Simulation summary

r2SCAN+rVV10//rev-vdW-DF2 predicts that the reaction H2* → 2 H* on Ru(0001) precovered with 0.6 cymene per nm² (1.59 nm² cell, cymene: p-cymene) (remark: the same calculation in rev-vdW-DF2 missed its lab check on clean surfaces' barriers; the clean surface's cell may differ in width; the top lies below the separated reactants or products) has a transition-state destabilisation relative to the clean surface, both energies referenced to the gas (positive = less stable) of 0.02 eV.
r2SCAN+rVV10//rev-vdW-DF2 predicts that the reaction Ni(iPr-amd)2* → Ni(CH3CH(CH3)NC(CH3)NC(CH3)CH3)(iPr-amd)* + H* on Al/Ni-terminated NiAl(110) precovered with 0.6 iPr-amd per nm² (1.64 nm² cell, iPr-amd: N,N'-diisopropylacetamidinate) (remark: the same calculation in rev-vdW-DF2 missed its lab check on clean surfaces' barriers; the clean surface was searched harder than the layer; it binds differently on the clean surface) has a transition-state destabilisation relative to the clean surface, both energies referenced to the gas (positive = less stable) of 1.04 eV.
RPBE//rev-vdW-DF2 gives the formation of Mo* and Cl* from MoCl* on the Mo(110) surface with Si preadsorbed at an areal density of 14.3 nm⁻² (1.12 nm² of surface per periodic cell) (remark: the barrier may be too high, as the path starts above the reactants' lowest state; the surface itself rearranges) a transition-state destabilisation relative to the clean surface, both energies referenced to the gas (positive = less stable) of 0.15 eV.
rev-vdW-DF2 gives the surface reaction TiBr4(ad) → TiBr3(ad) + Br(ad) on the Si termination of C54-TiSi2(111) in the presence of 17.6 preadsorbed Ti atoms per nm² (1.36 nm² of surface per periodic cell) (remark: this method missed its lab check on clean surfaces' barriers; the clean surface's value is doubtful) a transition-state destabilisation relative to the clean surface, both energies referenced to the gas (positive = less stable) of -5.09 eV.
rev-vdW-DF2 predicts that the reaction Rh(cod)(Cp)* + O* → Rh(cyclo[CCHCHCHCH])(cod)* + OH* on Rh(111) precovered with 5.1 O per nm² (1.57 nm² cell, cod: 1,5-cyclooctadiene) (remark: this method missed its lab check on clean surfaces' barriers; the barrier may be too high, as the path starts above the reactants' lowest state; a lower path, on which other bonds change too, may exist; the clean surface's cell may differ in width) has a transition-state destabilisation relative to the clean surface, both energies referenced to the gas (positive = less stable) of 0.73 eV.
rev-vdW-DF2 gives the bond scission step SiH2Cl2* → SiH2Cl* + Cl* on the Co/Si-terminated (100) facet of CoSi decorated with Co adatoms at 20.5 nm⁻² (1.17 nm² of surface per periodic cell) (remark: this method missed its lab check on clean surfaces' barriers; the saddle is mainly another motion than the bond's breaking; it binds differently on the clean surface; further bonds break past the saddle) a transition-state destabilisation relative to the clean surface, both energies referenced to the gas (positive = less stable) of 0.66 eV.
RPBE//rev-vdW-DF2 predicts that the reaction MoO2Cl2* + H* → MoO2Cl* + HCl* on Si-terminated tetragonal MoSi2(112) precovered with 7.3 H per nm² (1.24 nm² cell) (remark: the barrier may be far too high, as the path may not begin at the reactant's lowest pose; the surface itself rearranges; the layer rearranges into a higher form than its reference, and a lower one may exist; the clean surface's value is doubtful) has a transition-state destabilisation relative to the clean surface, both energies referenced to the gas (positive = less stable) of 1.30 eV.
optB88-vdW//rev-vdW-DF2 predicts that the cleavage of Al(CH3)3* into Al(CH3)2* and CH3* on the aluminum-terminated (001) face of theta-CuAl2 already bearing 6.8 adsorbed CH3 per square nanometer (1.46 nm² of surface per periodic cell) (remark: the same calculation in rev-vdW-DF2 missed its lab check on clean surfaces' barriers; the surface itself rearranges; the layer rearranges into a higher form than its reference, and a lower one may exist; it binds differently on the clean surface) has a transition-state destabilisation relative to the clean surface, both energies referenced to the gas (positive = less stable) of 1.34 eV.
rev-vdW-DF2 predicts that the reaction Co(acac)2* → Co(acac)* + acac* on Al/Co-terminated CoAl(110) precovered with 5.0 CH3 per nm² (1.6 nm² cell, acac: acetylacetonate) (remark: this method missed its lab check on clean surfaces' barriers; the layer rearranges into a higher form than its reference, and a lower one may exist; the clean surface's value is doubtful; getting through the layer probably has a higher barrier; only an estimate, as no saddle converged; it binds differently on the clean surface) has a transition-state destabilisation relative to the clean surface, both energies referenced to the gas (positive = less stable) of 0.30 eV.
rev-vdW-DF2 gives the reaction IrF* → Ir* + F* on Ir(211) precovered with 7.3 CO per nm² (1.09 nm² of surface per periodic cell) (remark: this method missed its lab check on clean surfaces' barriers; the layer has a lower arrangement that the search missed) a transition-state destabilisation relative to the clean surface, both energies referenced to the gas (positive = less stable) of 0.52 eV.